First-principles data

Y3LuGa3B in Cm by DFT-r2SCAN → V/N 21.7 Å³/atom
TiZrTaSe6 in P3m1, +0.75% biaxial strain in the (0001) plane by r2SCAN+rVV10 → V/N 23.4 Å³/atom
cubic SrCa₃O₄ in Pm-3m by vdW-DF-C09 → V/N 14.5 Å³/atom
cubic Sc₂CdGa in Fm-3m by OFR2 → V/N 19.7 Å³/atom
monoclinic Li₂CdSiSe₂Te₂ in C2 by SevenNet-0 (machine-learned potential) → V/N 27.5 Å³/atom
BeCu2Cl4 in I-42m, at 16 GPa by HSE03 → V/N 15.6 Å³/atom
tetragonal ZrInSe in P4/nmm by SCAN → V/N 21.5 Å³/atom
tetragonal Cd₅S₃Te₂ in I-4m2 by DFT-HSE06 → V/N 29.1 Å³/atom